Computed values

| Formula | Space group | System | Method | Remark | Result |
|---|---|---|---|---|---|
| Ba2InMoO6 | I4/mmm | - | r²SCAN+U | - | root-mean-square displacement of Ba along one axis at 298 K 0.080 Å; root-mean-square displacement of In along one axis at 298 K 0.056 Å; root-mean-square displacement of Mo along one axis at 298 K 0.054 Å; root-mean-square displacement of O along one axis at 298 K 0.096 Å |
| ZnAl$_2$SeS$_3$ | P1 | - | r2SCAN | without LO-TO splitting | highest optical phonon frequency at Γ 440 cm-1 |
| sodium calcium tungsten oxide Na$_3$Ca$_2$WO$_6$ | C2/m | for T = 600 K | r²SCAN+U | - | C$_V$ 3.09 MJ/(m³ K) |
| stannite Cu2HgSiTe4 | I-42m | - | r²SCAN+rVV10 | - | ω$_{max}$ 363 cm-1; highest LO phonon frequency at Γ 361 cm-1; ⟨ω$_{ph}$⟩ 137 cm-1; Debye temperature θ$_D$ from the average phonon frequency 262 K; widest gap in the phonon density of states 140 cm-1; phonon zero-point energy E$_{ZP}$ 25.4 meV per atom |